{"formula": "C6H14Cl3N2NaO8", "sg": "P-1, #2", "xc": "r2SCAN+rVV10", "carbon 2p occupation number per atom": 2.3, "mean energy of the filled carbon 2p states measured from the valence band edge [eV]": -5.94, "oxygen 2p occupation number per atom": 5.0, "mean energy of the filled oxygen 2p states measured from the valence band edge [eV]": -4.18, "nitrogen 2p occupation number per atom": 3.8, "mean energy of the filled nitrogen 2p states measured from the valence band edge [eV]": -5.01}
{"formula": "In5ZnZr6", "sg": "Cmmm, #65", "xc": "r2SCAN", "indium 5p occupation number per atom": 2.4, "occupied In 5p band center relative to the Fermi level [eV]": -2.69}
{"formula": "ThBa2S4", "sg": "Pbam, #55", "xc": "r2SCAN+rVV10", "barium 5p occupation number per atom": 6.0, "mean energy of the filled barium 5p states measured from the valence band edge [eV]": -11.57, "thorium 6d occupation number per atom": 2.2, "thorium 5f occupation number per atom": 0.6, "mean energy of the filled thorium 5f states measured from the valence band edge [eV]": -0.71, "sulfur 3p occupation number per atom": 5.1}
{"formula": "6H-perovskite Ir2Ba3LiO9", "xc": "r2SCAN", "barium 5p occupation number per atom": 5.9, "mean energy of the filled barium 5p states measured from the valence band edge [eV]": -12.08, "iridium 5d occupation number per atom": 6.2, "mean energy of the filled iridium 5d states measured from the valence band edge [eV]": -5.22, "oxygen 2p occupation number per atom": 5.0, "mean energy of the filled oxygen 2p states measured from the valence band edge [eV]": -3.74}